Calculated properties

According to ωB97X-D3(BJ), the gas-phase ligand exchange WH2Cp2 + AlI3 → WHCp2I + AlHI2 has a r(W–I) for the bond formed in the first product of 2.77 angstrom, a Mayer bond order between the newly bonded W and I atoms in the first product of 0.82, a q_W (Hirshfeld, product 1) of 0.23 e, a r(Al–H) for the bond formed in the second product of 1.57 angstrom, a Mayer bond order between the newly bonded Al and H atoms in the second product of 0.96 and a Hirshfeld charge at the Al center of the second product of 0.41 e.